Calculated properties

compound	space group	case	theory	remark	result
HgMgTe2	R3m	(11-20) surface, 6.9 Å film	r2SCAN	-	CBM depth below vacuum 3.86 eV
Ba₃O₉Ru₂Sn	No. 164	-	SevenNet-0 (machine-learned potential)	-	bulk modulus B 137 GPa
C₂CuN₂S₂	No. 2	-	r²SCAN+D3(BJ)	-	density of electronic states g(E) within roughly 0.4 eV on either side of the Fermi level 0.237 states/eV per atom
GeSi₃	No. 10	silicon-site aluminum (Al_Si) (next to 4 Si), 1 out of 24	PBE	-	calculated energy separation between the highest filled and lowest empty states 0.000 eV
Ge2Sb2Te5	Cm	-	PBEsol	doubtful: the k-mesh, or the interpolation on it, may be too coarse	atomic volume 30.3 Å^3/atom
BrCl₂In₄N₃	No. 8	-	MACE-MPA-0 (machine-learned potential)	doubtful: it relaxed to a cell whose proportions differ from the given one's by over 8%	S-wave velocity of the polycrystalline material 1.488 km s⁻¹; Debye temperature (elastic) 173.5 K
MoSSe₃Ta	No. 156	neutral hydrogen at an interstitial site (Hᵢ), periodic cell with 24 atoms	PBE+D3(BJ)	-	maximum host-atom displacement 0.038 Å
Ge₃Si₂Sn	No. 156	neutral germanium-on-silicon antisite (Ge_Si) (site 2 of 2), periodic cell with 24 atoms	optB88-vdW	-	density of electronic states g(E) within roughly 0.4 eV on either side of the Fermi level 0.070 states/eV per atom